Computed values

With DFT (r2SCAN), we obtain for the (201) surface of melilite-type Sr₂ZnGe₂OS₆ (outermost layer S, subsurface S) a surface energy of 0.54 J/m2.